crystal; space group; system; theory; remark; result; measured
Zr3Si; I-4; no spin; r²SCAN; -; average volume per atom 20.7 Å³/atom; -
Al3Si; P2_1/m; -; r²SCAN; -; ΔHf 0.10 eV/atom; -
FeMoO3; Pnma; -; r2SCAN+U; -; ΔHf -1.80 eV/atom; -
PdSe2O7; I4/m; -; vdW-DF-cx; -; "volumetric mass density 3.72 g/cc; energy above the lowest-energy combination of other phases 206 meV per atom"; -
MoFe2O6; R3m; -; r2SCAN+U; -; magnetic energy difference ΔE = E_other − EFM (lowest-energy other order) -196.1 meV per magnetic atom; -
Y2Ca3Sb4; Pnma; -; r²SCAN; -; "volumetric mass density 4.84 g/cc; energy above the lowest-energy combination of other phases 36 meV per atom; cohesive energy per atom 4.02 eV/atom"; -
PdCo4Mn3; Amm2; -; r²SCAN; -; theoretical band gap 0.00 eV; -
CoTi2Te5; P-3m1; -; r2SCAN+rVV10; -; "volumetric mass density 6.25 g/cc; energy above the lowest-energy combination of other phases 48 meV per atom; cohesive energy per atom 4.03 eV/atom; Fermi-level density of states 0.42 per eV per atom"; -
MnFe3In4O12; Pmmn; -; r2SCAN+U; -; ΔHf -1.86 eV/atom; -
Pd8As; Cmmm; -; r²SCAN; -; ΔHf -0.17 eV/atom; -
AlScPdTe5; P4/nmm; -; r2SCAN+rVV10; -; "volumetric mass density 6.44 g/cc; energy above the lowest-energy combination of other phases 291 meV per atom; cohesive energy per atom 3.57 eV/atom; Fermi-level density of states 0.34 per eV per atom"; -
GaScO2; P-3; -; r²SCAN; -; "volumetric mass density 4.72 g/cc; energy above the lowest-energy combination of other phases 125 meV per atom; cohesive energy per atom 5.87 eV/atom; Fermi-level density of states 0.08 per eV per atom"; -
Fe12CsSi16O48; C2; -; r2SCAN+U+rVV10; -; "shear modulus G 30 GPa; Young's modulus (Y) 77 GPa"; -
Co2CrNb; P4/mmm; -; r²SCAN; -; magnetic moment 0.00 μB/atom; -
Al3Mn2; P4_132; (111)-oriented surface; r²SCAN; -; E_vac − EF 4.31 eV; -
Sn2AuNb; I4/mmm; -; r²SCAN; -; magnetic moment 0.00 μB/atom; -
KCoO2; I-42d; -; r²SCAN; -; "volumetric mass density 3.70 g/cc; energy above the lowest-energy combination of other phases 22 meV per atom; cohesive energy per atom 4.27 eV/atom"; KCoO2 (tetragonal, P4/nmm): density 3.65 g/cm³ (powder, directly measured, not X-ray density)
CuCdO2; I41/a; -; r2SCAN+U; the magnetic order is undecided; magnetic moment 0.00 μB/atom; -
NiNa2N; P-3m1; -; r²SCAN; -; "volumetric mass density 3.20 g/cc; energy above the lowest-energy combination of other phases 19 meV per atom; cohesive energy per atom 3.06 eV/atom; Fermi-level density of states 0.26 per eV per atom"; -
ScCu3O3; I4_132; -; r²SCAN; -; theoretical minimum direct band gap 1.45 eV; -
NiRb2Se3; Pnma; -; r²SCAN; -; ΔHf -0.89 eV/atom; -
InNaI4; P2_12_12_1; -; r2SCAN+rVV10; -; "volumetric mass density 4.43 g/cc; cohesive energy per atom 2.49 eV/atom"; -
CuAuO4Se; P-1; -; r2SCAN+rVV10; -; theoretical band gap 0.96 eV; -
LiMn2Ga; Fm-3m; -; r²SCAN; -; "shear modulus G 55 GPa; Young's modulus (Y) 130 GPa"; -
VTa2C2; R-3m; compare: mixture; PBEsol against the same mixture; -; E(compound) − E(competing-phase mixture) in PBEsol 68 meV per atom; -
InCuCo2MnSi; R3m; -; r²SCAN; -; "volumetric mass density 7.80 g/cc; energy above the lowest-energy combination of other phases 151 meV per atom; cohesive energy per atom 4.14 eV/atom; Fermi-level density of states 0.40 per eV per atom"; -
RuTaAs; Pnma; (110)-oriented surface; r²SCAN; -; surface energy per unit area 1.73 J/m2; -
RhYLa2O6; R-3; -; r²SCAN; -; ΔHf -3.03 eV/atom; -
K2Na2Ba3SrIr12Ge12; P4mm; -; r²SCAN; -; average volume per atom 21.5 Å³/atom; -
MnCo2Al4; R-3m; -; r²SCAN; -; "volumetric mass density 5.03 g/cc; energy above the lowest-energy combination of other phases 21 meV per atom; cohesive energy per atom 4.28 eV/atom; Fermi-level density of states 0.33 per eV per atom"; -
Ni2Bi2O5; C2/m; -; r2SCAN+U+rVV10; -; ΔHf -1.22 eV/atom; -
Ag4Ca3Si3; Cmcm; -; r²SCAN; -; ΔHf -0.37 eV/atom; -